DFT results

MgY2HfO6 (R-3), on the lattice of MgLa2HfO6
functional: HSE06
lowest optical-branch frequency at the BZ center (negative for an imaginary mode): 125.9 cm-1

AuF₆Fe (R3̄, rhombohedral), biaxially strained by +1.6% in the (101̄0) plane, cell otherwise fixed
functional: PBEsol
lowest optical-branch frequency at the BZ center (negative for an imaginary mode): 57.29 cm-1

Mo₃S₂SeTe₃ (Cm, monoclinic), at p = 4 GPa
functional: rVV10
lowest optical-branch frequency at the BZ center (negative for an imaginary mode): 78.67 cm-1

Nb2TiSnS8 (P-1), +1.5% uniaxial strain along [001]
functional: rVV10
lowest optical-branch frequency at the BZ center (negative for an imaginary mode): -85.88 cm-1

V4NiPd (Cmmm), +3% biaxial strain in the (001) plane
functional: r2SCAN
lowest optical-branch frequency at the BZ center (negative for an imaginary mode): 70.06 cm-1

Ag₃Ba₂LiY₂ (I4mm, tetragonal), -0.5% axial strain in the [001] direction
functional: r2SCAN
lowest optical-branch frequency at the BZ center (negative for an imaginary mode): 46.25 cm-1

Mg3STe2 (P-3m1)
functional: PET-OMAD-S (machine-learned potential)
lowest optical-branch frequency at the BZ center (negative for an imaginary mode): 68.16 cm-1

InGa3P3Sb (P3m1), at 2 GPa
functional: r2SCAN
lowest optical-branch frequency at the BZ center (negative for an imaginary mode): 43.06 cm-1

Ni₃Zn (Pm3̄m, cubic), lattice fixed to that of Ni₃Al
functional: MACE-MPA-0 (machine-learned potential)
lowest optical-branch frequency at the BZ center (negative for an imaginary mode): 163.5 cm-1

As₄Ga₄InP (R3m, rhombohedral), at p = 1 GPa
functional: HSE06
lowest optical-branch frequency at the BZ center (negative for an imaginary mode): 40.67 cm-1

TiAgZnAl (F-43m)
functional: HSE06
lowest optical-branch frequency at the BZ center (negative for an imaginary mode): 127.0 cm-1

LaNbO₆PbZn (R3, rhombohedral)
functional: HSE06
lowest optical-branch frequency at the BZ center (negative for an imaginary mode): 83.01 cm-1